Simulation summary

G0W0 and the Bethe-Salpeter equation, for the lowest exciton, which may be dark or indirect predicts that n = 2 Ruddlesden–Popper Sr₃Ti₂O₇ (geometry optimized with r2SCAN) (remark: estimated for the indirect exciton, with the direct one at 3.65 eV) has a theoretical Eg,opt of 3.32 eV. In the lab, Sr3Ti2O7 (I4/mmm) shows a band gap of 3.2 eV (layered perovskite).
r²SCAN with spin–orbit coupling predicts that Sr2CrF8 [C2/m] has a magnetocrystalline anisotropy coefficient of 0.14 MJ/m³ and a magnetocrystalline anisotropy energy of 0.14 meV per magnetic atom.
r²SCAN with spin–orbit coupling predicts that ThFe₂Ge₂ [I4/mmm, no. 139] has a magnetocrystalline anisotropy coefficient of 1.11 MJ/m³ and a magnetocrystalline anisotropy energy of 0.31 meV per magnetic atom.
DFT-r2SCAN predicts that Sc₂HfIr₅B₂ [P4/mbm, no. 127] has an EFG tensor eigenvalue Vzz for Hf of -3.37 ×10²¹ V/m².
r²SCAN+rVV10 gives Hg₂TcBr₈ [C2/m, no. 12] a magnitude of ms(Tc) with SOC of 2.13 Bohr magnetons.
r²SCAN with spin–orbit coupling gives CrPd₆Al [Cmmm, no. 65] a magnetocrystalline anisotropy coefficient of 0.099 MJ/m³ and a magnetocrystalline anisotropy energy of 0.072 meV per magnetic atom.
DFT-r2SCAN gives RuOsTe₄ [P2/m, no. 10] an EFG tensor eigenvalue Vzz for Os of -11.3 ×10²¹ V/m² and an electric field gradient asymmetry η at the osmium nucleus of 0.52.
r²SCAN with spin–orbit coupling predicts that VFe₄Ga [C2/m, no. 12] has a magnetocrystalline anisotropy coefficient of 0.56 MJ/m³, a magnetocrystalline anisotropy energy of 0.051 meV per magnetic atom, an anisotropy field of 1.1 T, a magnetic hardness parameter κ of 0.66 and a theoretical limit of the magnetic energy product (BH)_max of 323 kJ/m³.